DFT results

1. wurtzite GaN (#186), F–H defect pair (F_N–H_i), total magnetic moment 0 μB for q = +3 and 1 μB for q = +2: HISS (remark: one charge is never the lowest (negative U); the pair isn't bound at some charges; one vibration describes it poorly; from an extrapolated curve; such barriers missed their lab check, and real ones can be far lower) classical electron trapping barrier from configuration-coordinate potential energy curves, defect charge +3 before capture 0.00 eV, nonradiative electron capture barrier in the Marcus approximation, charge state +3 before capture 0.01 eV, ΔEb for h⁺ capture (Marcus), initial charge state +2 0.77 eV
2. diamond cubic Si, Ge–Si defect pair (Ge_Si–Si_i), μ_tot(q = +1) = 1 μB, μ_tot(q = 0) = 0 μB, q = 0 in a metastable atomic configuration: r²SCAN (remark: one charge is never the lowest (negative U); it has rearranged away from the named sites; the carrier changes its orbital on the way; one vibration describes it poorly; from an extrapolated curve; such barriers missed their lab check, and real ones can be far lower) classical electron trapping barrier from configuration-coordinate potential energy curves, defect charge +1 before capture 0.07 eV, Eb,p (classical, CC diagram, q = 0 before capture) 0.00 eV
3. wurtzite ZnO (#186), As on the O site, total magnetic moment 0 μB for q = +3 and 1 μB for q = +2: DD-r2SCAN (remark: it has rearranged away from the named sites; the same atoms are lower as another defect; a lower electronic state was found; one charge is never the lowest (negative U); one vibration describes it poorly; such barriers missed their lab check, and real ones can be far lower) Eb,p (classical, CC diagram, q = +2 before capture) 0.10 eV